First-principles data

In₂GaAs₃ (indium gallium arsenide) (space group No. 9), (010)-oriented surface, 19.0 Å film by DFT-r2SCAN (remark: doubtful: it includes the strain energy of another functional's geometry) => surface energy per unit area 0.62 J/m2
hcp Co (space group P63/mmc), (0001) surface, 9.9 Å film by MEAM (force field) => surface energy per unit area 2.10 J/m2; vs lab value: Co (β (HCP), P63/mmc): mean surface energy 2.1 J/m²
Bi₂O₂Se (101) surface (space group No. 139), 3.7 Å film by revPBE+D3(BJ) (remark: doubtful: it includes the strain energy of another functional's geometry) => surface energy per unit area 0.93 J/m2
orthorhombic ZnSiN₂ (010) surface, 9.5 Å film by PBE+D3(BJ) (remark: doubtful: it includes the strain energy of another functional's geometry) => surface energy per unit area 2.54 J/m2
Ga₂PBi (112̄0) surface (space group No. 160), 8.4 Å film by DFT-PBE => surface energy per unit area 0.28 J/m2
Ga₂NP (112̄0) surface (space group No. 156), 7.0 Å film by SevenNet-l3i5 (machine-learned potential) => surface energy per unit area 0.26 J/m2
C-type Lu₂Si₂O₇ (110) surface, 5.3 Å film by MACE-MPA-0+D3(BJ) (machine-learned potential) => surface energy per unit area 1.42 J/m2
TaNbAsP (space group Imm2), (010) surface, 5.2 Å film by PET-OMAD-S (machine-learned potential) => surface energy per unit area 2.66 J/m2
ordered Mg₀.₂₅Zn₀.₇₅O (010) surface (space group No. 8), 8.1 Å film by PET-MAD-S 1.6 (machine-learned potential) => surface energy per unit area 1.26 J/m2
ordered Sn₀.₅Si₀.₅O₂ (100) surface (space group No. 31), 8.9 Å film by DFT-PBEsol => surface energy per unit area 1.38 J/m2
orthorhombic PtSi (space group Pnma), (100) surface, 8.4 Å film by PET-OMat-S (machine-learned potential) => surface energy per unit area 1.32 J/m2
TiTaGe2Si2 (space group C2), (100) surface, 6.4 Å film by PET-OMat-S (machine-learned potential) => surface energy per unit area 1.67 J/m2
rutile GeO2 (space group P42/mnm), (101) surface, 12.1 Å film by DFT-PBEsol => surface energy per unit area 1.62 J/m2
Na₂CoGaO₄ (sodium cobalt gallium oxide) (space group No. 12), (010)-oriented surface, 7.3 Å film by vdW-DF-cx (remark: doubtful: it includes the strain energy of another functional's geometry) => surface energy per unit area 1.77 J/m2
C40 TaSi₂ (0001) surface (space group No. 181), 6.6 Å film by PET-OMat-S (machine-learned potential) => surface energy per unit area 1.97 J/m2
vacancy-ordered double perovskite Cs₂SnCl₆ (111) surface, 12.4 Å film by DFT (LDA) => surface energy per unit area 0.15 J/m2